hexagonal titanium diboride (TiB2) (#191), interstitial cobalt (Co(i)) diffusion | PBEsol on r2SCAN geometries (remark: not checked against measurements) | migration barrier (within the (001) plane): 0.21 eV | migration barrier (in all three dimensions): 1.73 eV
MnP-type NiSi (Pnma), N migration by the interstitial mechanism, path: the lowest for long-range travel along one line | PBEsol (remark: not checked against measurements) | migration barrier: 0.80 eV
Rh (Fm-3m), Ti migration by the vacancy mechanism, on Rh's site, paired with a vacancy of Rh | RPBE on r2SCAN geometries (remark: not checked against measurements) | migration barrier (in all three dimensions): 1.69 eV | top of the highest hop in which the guest moves (above the lowest guest-vacancy pair): 1.00 eV | solute-vacancy binding energy (positive if they attract): -0.01 eV
gallium arsenide (GaAs), interstitial silicon (Si(i)) diffusion, path: the lowest for long-range travel, charge +2 | PBEsol | migration barrier: 1.11 eV
the Al adatom on Al-terminated C2/m CuAl(110), ideal cut, lowest-energy termination, cell with β = 125° | r2SCAN (remark: this method missed its lab check on pure metals' adatoms; this ideal face wouldn't be stable in equilibrium; the path runs obliquely to this direction) | migration barrier (along [1-10]): 0.58 eV | migration barrier (across [1-10]): 0.58 eV
hexagonal lanthanum oxide, interstitial silver (Ag(i)) diffusion, path: the lowest for long-range travel within one plane, charge +1 | HSE06 (remark: not checked against measurements) | migration barrier: 0.72 eV | migration volume (positive if pressure raises the barrier): 16.1 Å³ | slope of the migration barrier with tensile biaxial strain in the (001) plane: 61 meV/% | slope of the migration barrier with tensile strain under uniaxial stress along [100] (minimum over orientations): -32 meV/% | slope of the migration barrier with tensile strain under uniaxial stress along [100] (maximum over orientations): 96 meV/%
WC (P-6m2), Cu migration by the vacancy mechanism, on W's site, paired with a vacancy of W | RPBE on r2SCAN geometries (remark: not checked against measurements; activation energies built on it missed their lab check) | migration barrier (within the (001) plane): 3.20 eV | upper bound on the migration barrier (in all three dimensions): 4.12 eV | top of the highest hop in which the guest moves (above the lowest guest-vacancy pair): 1.60 eV
tetragonal Os2Al3 (#139), complex of one Al atom on an Os site and one Os vacancy | r2SCAN (remark: this method missed its lab check on diffusion in compounds; a lower path may exist; uses lower magnetic states in which it wasn't relaxed) | migration barrier (along c): 2.99 eV | activation energy of diffusion, formation plus migration (along c, stoichiometric crystal at 300 °C): 5.87 eV
trigonal tantalum hemicarbide (Ta2C) (#164), vacancy-mediated migration of cobalt, on Ta's site, paired with a vacancy of Ta | RPBE on r2SCAN geometries (remark: not checked against measurements; activation energies built on it missed their lab check) | migration barrier (within the (001) plane): 2.91 eV | upper bound on the migration barrier (in all three dimensions): 4.45 eV | top of the highest hop in which the guest moves (above the lowest guest-vacancy pair): 2.15 eV
NbSi2 (P6222), Nb on Si's site paired with one Si vacancy | RPBE (remark: the same calculation in r2SCAN missed its lab check on diffusion in compounds; a lower path may exist) | migration barrier (in the basal plane): 2.19 eV | activation energy of diffusion, formation plus migration (in the basal plane, stoichiometric crystal at 300 °C): 6.21 eV
TiN (Fm-3m), Pt migration by the interstitial mechanism | optB86b-vdW on r2SCAN geometries (remark: not checked against measurements) | migration barrier (in all three dimensions): 0.68 eV | solution energy at the highest saddle (against bulk Pt): 11.49 eV | energy of the true interstitial above the lowest form, where it takes a host atom's site: 0.39 eV | migration barrier as a true interstitial, never resting on a host atom's site: 0.29 eV
diffusion of the Al interstitial or interstitialcy along the Σ7 (321)[-111] symmetric tilt grain boundary in diamond-cubic Si, charge +1 | DD-PBE0 (remark: not checked against measurements; no finite-size charge correction) | migration barrier (along [-111]): 0.72 eV | migration barrier (along [1-45]): 0.72 eV
diffusion of the Al self-interstitial along the coincidence interface of RuAl(110) with Ta-terminated WC-type TaN(0001), matched at 6:10 surface cells, rotated by 24.7°, TaN strained by 1.6% and -0.5% | r2SCAN (remark: this method missed its lab check; an idealized interface) | migration barrier (along [001]): 1.25 eV | migration barrier (along [1-10]): 1.25 eV
monoclinic zirconia, interstitial lithium (Li(i)) diffusion, path: the lowest for long-range travel within one plane, charge +1 | r2SCAN (remark: not checked against measurements) | migration barrier: 1.11 eV
diffusion of the W vacancy in bulk C11b WSi2 | r2SCAN (remark: not checked against measurements) | migration barrier: 6.40 eV
the W vacancy on Si-terminated W5Si3-type W5Si3(100), ideal cut, lowest-energy termination | RPBE (remark: the same calculation in r2SCAN missed its lab check on pure metals' adatoms; may not be converged with the cell's size; uses lower magnetic states in which it wasn't relaxed) | migration barrier (along [001]): 1.50 eV | activation energy of diffusion, formation plus migration (along [001], stoichiometric crystal at 300 °C): 1.95 eV
diffusion of the O self-interstitial in bulk corundum Al2O3, charge -2 | PBEsol (remark: not checked against measurements; no finite-size charge correction) | migration barrier: 0.50 eV
cubic tungsten (W) (#229), vacancy-mediated migration of silver, on W's site, paired with a vacancy of W | RPBE on r2SCAN geometries (remark: not checked against measurements) | migration barrier (in all three dimensions): 1.73 eV | top of the highest hop in which the guest moves (above the lowest guest-vacancy pair): 0.59 eV | solute-vacancy binding energy (positive if they attract): 0.59 eV
the Si adatom on Ru/Si-terminated CsCl-type RuSi(211), ideal cut | RPBE (remark: the same calculation in r2SCAN missed its lab check on pure metals' adatoms; this ideal face wouldn't be stable in equilibrium) | migration barrier (along [01-1]): 1.25 eV | migration barrier (across [01-1]): 1.02 eV
orthorhombic dinickel silicide (Ni2Si) (#62), vacant nickel site | RPBE (remark: the same calculation in r2SCAN missed its lab check on diffusion in compounds) | migration barrier (along a): 1.17 eV | activation energy of diffusion, formation plus migration (along a, stoichiometric crystal at 300 °C): 1.98 eV | migration barrier (along b): 0.81 eV | activation energy of diffusion, formation plus migration (along b, stoichiometric crystal at 300 °C): 1.61 eV | migration barrier (along c): 0.96 eV | activation energy of diffusion, formation plus migration (along c, stoichiometric crystal at 300 °C): 1.77 eV
orthorhombic Al3Ni (#62), vacant nickel site | r2SCAN (remark: this method missed its lab check on diffusion in compounds) | migration barrier (along b): 2.40 eV | activation energy of diffusion, formation plus migration (along b, stoichiometric crystal at 300 °C): 3.53 eV
anatase TiO2 (I41/amd), Li migration by the interstitial mechanism, path: the lowest for long-range travel, charge +1 | PBEsol (remark: not checked against measurements) | migration barrier: 0.51 eV | migration volume (positive if pressure raises the barrier): 0.8 Å³ | slope of the migration barrier with tensile biaxial strain in the (001) plane: 28 meV/% | slope of the migration barrier with tensile strain under uniaxial stress along [100] (minimum over orientations): -37 meV/% | slope of the migration barrier with tensile strain under uniaxial stress along [100] (maximum over orientations): 60 meV/%
tetragonal molybdenum disilicide (MoSi2) (#139), interstitial sodium (Na(i)) diffusion | RPBE on r2SCAN geometries (remark: not checked against measurements) | migration barrier (within the (001) plane): 1.92 eV | migration barrier (in all three dimensions): 2.99 eV
Cu adatom on Al-terminated θ-CuAl2(110), top atoms shifted to the lowest form found in the cut's own cell | RPBE (remark: the same calculation in r2SCAN missed its lab check on pure metals' adatoms) | migration barrier (along [1-11]): 0.49 eV | activation energy of diffusion, formation plus migration (along [1-11], stoichiometric crystal at 300 °C): 0.78 eV | migration barrier (across [1-11]): 0.59 eV | activation energy of diffusion, formation plus migration (across [1-11], stoichiometric crystal at 300 °C): 0.87 eV | migration barrier counted from the lowest metastable state on its path (across [1-11]): 0.59 eV
MgO (Fm-3m), C migration by the interstitial mechanism, path: the lowest for long-range travel, charge 0 | HSE06 (remark: not checked against measurements) | migration barrier: 3.12 eV | migration volume (positive if pressure raises the barrier): 0.7 Å³
Al3Sc (Pm-3m), Zn migration by the vacancy mechanism, on Al's site, paired with a vacancy of Al | RPBE on r2SCAN geometries (remark: not checked against measurements; activation energies built on it missed their lab check) | migration barrier (in all three dimensions): 0.92 eV | top of the highest hop in which the guest moves (above the lowest guest-vacancy pair): 0.73 eV
Ni adatom on Al-terminated D513 Ni2Al3(10-11), ideal cut, lowest-energy termination | RPBE (remark: the same calculation in r2SCAN missed its lab check on pure metals' adatoms) | migration barrier (along [010]): 0.94 eV | activation energy of diffusion, formation plus migration (along [010], stoichiometric crystal at 300 °C): 1.68 eV
cubic hafnium nitride (HfN) (#225), vacancy-mediated migration of aluminum, on Hf's site, paired with a vacancy of Hf | r2SCAN (remark: not checked against measurements; activation energies built on it missed their lab check) | migration barrier (in all three dimensions): 4.32 eV | top of the highest hop in which the guest moves (above the lowest guest-vacancy pair): 1.98 eV
4H-silicon carbide, Va(Si)-mediated B(Si) diffusion, path: the lowest for long-range travel within one plane, charge -2 | r2SCAN (remark: the pair may not be bound; not checked against measurements) | migration barrier: 3.46 eV
diffusion of the interstitial N in bulk CsCl-type IrAl | r2SCAN (remark: not checked against measurements) | migration barrier: 0.48 eV
diffusion of the Al self-interstitial along the coincidence interface of Al3Sc(111) with Ti-terminated TiN(111), matched at 1:4 surface cells, rotated by 0°, TiN strained by -3.4% and -3.4% | PBEsol (remark: the same calculation in r2SCAN missed its lab check; an idealized interface) | migration barrier (along [10-1]): 0.07 eV | migration barrier (along [-12-1]): 0.07 eV | migration barrier in the easiest direction minus the bulk's: 0.04 eV | migration barrier in the easiest direction minus the bulk's, plus the segregation energy: -0.58 eV
cubic carbon (C) (#227), interstitial iron (Fe(i)) diffusion, path: the lowest for long-range travel, charge 0 | HSE06 | migration barrier: 0.69 eV